{"formula": "amorphous Ga2O3 (a-Ga2O3)", "case": "Ga atom (neighbours O at 1.87, 1.92, 1.94 and 2.09 Å; H at 1.78 Å; nearest metal Ga at 2.91 Å; 1.78 Å from the defect) at an O vacancy holding one H (charge +1; as H on metal; the missing O was bonded to 3 Ga; nearest metals Ga at 1.8 Å, Ga at 2.2 Å, Ga at 2.3 Å, Ga at 3.1 Å and Ga at 3.6 Å)", "xc": "DFT (r2SCAN)", "remark": "such values missed their lab check; a learned potential made the glass", "⁷¹Ga NMR quadrupolar coupling parameter C_Q [MHz]": -15.3, "asymmetry parameter η of the electric field gradient tensor": 0.40}
{"formula": "amorphous In-Ga oxide (In:Ga = 1:2)", "case": "Ga atom (bonded to 4 O; 3.70 Å from the defect) at an O vacancy holding one H (charge +1; as H on metal; the missing O was bonded to 3 Ga; nearest metals Ga at 1.7 Å, Ga at 1.9 Å, Ga at 2.2 Å, In at 3.2 Å and Ga at 3.7 Å)", "xc": "LAK on r2SCAN geometries", "remark": "such values missed their lab check; a learned potential made the glass; includes a lasting rearrangement of the glass", "⁷¹Ga NMR quadrupolar coupling parameter C_Q [MHz]": -18.5}